{"compound": "hafnium silicate", "space_group": "I4_1/amd", "system": "Al–P defect pair (Al_Si–P_Si), charge -1, spin 1/2, about C1 symmetry, nucleus: O with 1 P at 1.68 Å and 2 Hf at 2.12 to 2.20 Å, 1.68 Å from the atom with the most spin", "method": "DD-PBE0 on HSE06 geometries", "remark": "this charge is never the stable one", "isotropic part of the ¹⁷O hyperfine tensor [MHz]": -145, "electron–nuclear dipolar coupling constant T for ¹⁷O (A∥ = A_iso + 2T) [MHz]": -27.7, "oxygen-17 quadrupole coupling constant (QCC) [MHz]": -4.30, "Voronoi spin population of the atom [electrons]": 0.172}